Crystal & Symmetry & Case & Functional & Remark & Result \\
\hline
rock-salt LaSb & Fm-3m & - & PBEsol & - & mean Fermi velocity 5.173 10⁵ m/s \\
ZrN (zirconium(III) nitride) & P6$_{3}$/mmc, No. 194 & -0.5% biaxial strain in the (0001) plane & r2SCAN & doubtful & mean Fermi velocity 4.677 10⁵ m/s \\
CuNi & P$\bar{6}$m2, No. 187 & on the lattice of PdNi & PBEsol & - & mean Fermi velocity 2.702 10⁵ m/s; largest spin moment on one atom 0.162 μB; Drude plasma energy (mean over directions) 4.589 eV; Drude plasma energy (in the basal plane) 4.955 eV; resistivity times mean free path, ρλ (mean over directions) 8.584 10⁻¹⁶ Ω m²; resistivity times mean free path, ρλ (in the basal plane) 7.246 10⁻¹⁶ Ω m² \\
NiPd & P$\bar{6}$m2, No. 187 & - & revPBE & doubtful & mean Fermi velocity 1.865 10⁵ m/s \\
NiAg & R-3m & - & revPBE & - & mean Fermi velocity 3.090 10⁵ m/s \\
PtCu3 & Pm-3m & on the lattice of PtNi3 & LDA (VWN) & doubtful & mean Fermi velocity 5.992 10⁵ m/s \\
As & Pm-3m & - & PBEsol & - & mean Fermi velocity 16.82 10⁵ m/s \\
HfN (hafnium(III) nitride) & P6$_{3}$/mmc, No. 194 & +2.4% uniaxial strain along [0001] & PBEsol & doubtful & mean Fermi velocity 5.159 10⁵ m/s \\
WRe$_{2}$ & Fmmm, No. 69 & - & PBEsol & doubtful & mean Fermi velocity 6.387 10⁵ m/s \\
Ce$_{3}$Ga & Pm$\bar{3}$m, No. 221 & - & PBEsol & - & mean Fermi velocity 1.325 10⁵ m/s; spin polarisation near the Fermi level 15.31 % \\
NiAg$_{3}$ & I4/mmm, No. 139 & - & LDA & - & mean Fermi velocity 6.075 10⁵ m/s \\
HfTiGe2 & Amm2 & +2% biaxial strain in the (001) plane & PBEsol & doubtful & mean Fermi velocity 3.550 10⁵ m/s \\
hexagonal close-packed iridium & - & at 5 GPa & LDA & doubtful & mean Fermi velocity 5.559 10⁵ m/s \\
ordered MnS$_{0.5}$Te$_{0.5}$ & P3m1, No. 156 & - & PBEsol & - & mean Fermi velocity 3.297 10⁵ m/s; largest spin moment on one atom 3.793 μB \\
NiCu$_{2}$Zn & P4/mmm, No. 123 & +3% uniaxial strain along [001] & PBE & doubtful & mean Fermi velocity 5.752 10⁵ m/s \\
VPt3 & Pm-3m & - & PBE & doubtful & mean Fermi velocity 2.529 10⁵ m/s \\
RuCo2Cu & Cm & -3% biaxial strain in the (100) plane & PBE & - & mean Fermi velocity 2.695 10⁵ m/s; spin polarisation near the Fermi level -31.41 %; largest spin moment on one atom 1.726 μB; energy relative to the unstrained cell 36.07 meV/atom \\
TiMoN$_{2}$ & P$\bar{3}$m1, No. 164 & on the lattice of ZrMoN2 & PBE & - & mean Fermi velocity 3.186 10⁵ m/s \\
AgGaO$_{2}$ (silver gallate) & R3m, No. 160 & - & PW91 & - & mean Fermi velocity 1.282 10⁵ m/s \\
VN (vanadium(III) nitride) & Fm$\bar{3}$m, No. 225 & on the lattice of NbN & revPBE & - & mean Fermi velocity 2.468 10⁵ m/s; spin polarisation near the Fermi level 68.23 %; largest spin moment on one atom 1.467 μB \\
Ti$_{3}$Zn & Pm$\bar{3}$m, No. 221 & on the lattice of Ti3Au & PBE & - & mean Fermi velocity 1.836 10⁵ m/s; shear modulus (Hill average) 48.03 GPa; Young's modulus (Hill average) 123.3 GPa; elastic constant C11 149.3 GPa; elastic constant C12 68.20 GPa; elastic constant C44 53.78 GPa \\
LiAlPI & R3m & - & LDA & - & mean Fermi velocity 2.858 10⁵ m/s \\
MoTaN$_{2}$ & P4/mmm, No. 123 & - & r2SCAN+rVV10 & - & mean Fermi velocity 6.107 10⁵ m/s \\
TiS$_{2}$ (titanium disulphide) & P$\bar{3}$m1, No. 164 & +1.2% biaxial strain in the (0001) plane & PBE+D3(BJ) & - & mean Fermi velocity 3.075 10⁵ m/s; energy relative to the unstrained cell 2.302 meV/atom; mean in-plane stress, positive in tension 1.945 GPa \\
hcp cobalt metal & P6$_{3}$/mmc, No. 194 & -0.8% biaxial strain in the (0001) plane & WC & doubtful & mean Fermi velocity 3.579 10⁵ m/s \\
PdAu2Cu & P3m1 & at 8 GPa & PBE & doubtful & mean Fermi velocity 7.710 10⁵ m/s \\
TaSiCSn & Pmm2, No. 25 & - & rev-vdW-DF2 & doubtful & mean Fermi velocity 3.867 10⁵ m/s \\
Ag$_{3}$In & Pm$\bar{3}$m, No. 221 & on the lattice of Cd3In & LDA & doubtful & mean Fermi velocity 11.45 10⁵ m/s \\
VNiCu & Imm2, No. 44 & -1.5% uniaxial strain along [001] & vdW-DF-cx & - & mean Fermi velocity 3.711 10⁵ m/s \\
TiCrN$_{2}$ & P$\bar{6}$m2, No. 187 & at 4 GPa & r2SCAN & - & mean Fermi velocity 2.173 10⁵ m/s; spin polarisation near the Fermi level 35.90 % \\
MgPb3 & Pm-3m & - & r2SCAN & - & mean Fermi velocity 8.034 10⁵ m/s \\
AuGa2 & P-3m1 & - & PBE+SOC & doubtful & mean Fermi velocity 10.75 10⁵ m/s \\